First-principles data

[revPBE] MoB4 in Immm, neutral B interstitial, 25-atom cell: density of states within about 0.4 eV of the Fermi level = 0.155 states/eV per atom
[PW91] SrCuP (strontium copper phosphide) in P6_3/mmc, Mn replacing Cu (Mn_Cu), 1/8 substitution: density of states within about 0.4 eV of the Fermi level = 0.236 states/eV per atom, spin polarisation near the Fermi level = -23.65 %, net spin moment of the cell = 4.033 μB, largest spin moment on one atom = 3.393 μB
[PBE] Hf2Ti2P3 (hafnium titanium phosphide) in R3, neutral P self-interstitial (P_i), 28-atom simulation cell: density of states within about 0.4 eV of the Fermi level = 0.579 states/eV per atom
[PBEsol] half-Heusler PbAuY: density of states within about 0.4 eV of the Fermi level = 0.120 states/eV per atom
[PBEsol] TiCoSi (titanium cobalt silicide) in Pnma: density of states within about 0.4 eV of the Fermi level = 0.767 states/eV per atom
[PBE] Ir4Pd4Ge3Si5 in Pm: density of states within about 0.4 eV of the Fermi level = 0.260 states/eV per atom
[r2SCAN+D3(BJ)] MoW3S4Te4 in Pm, neutral S vacancy (V_S) (site 1 of 4), 24-atom simulation cell: density of states within about 0.4 eV of the Fermi level = 0.281 states/eV per atom
[LDA] InGa2AsSb2 in P3m1: density of states within about 0.4 eV of the Fermi level = 0.088 states/eV per atom